Calculated properties

We ran r²SCAN on HSE06 geometries on C on O's site next to interstitial H in bixbyite In2O3 in Ia-3 (charge 0, spin 1/2, about C1 symmetry, nucleus: In with 5 O at 2.12 to 2.22 Å, 1 H at 2.21 Å and 1 C at 2.48 Å, 2.48 Å from the atom with the most spin) (remark: this charge is never the stable one) and found that its ¹¹⁵In nuclear quadrupole coupling constant is 190 MHz and its site spin magnetisation (Voronoi-cell integration) is 0.026 electrons.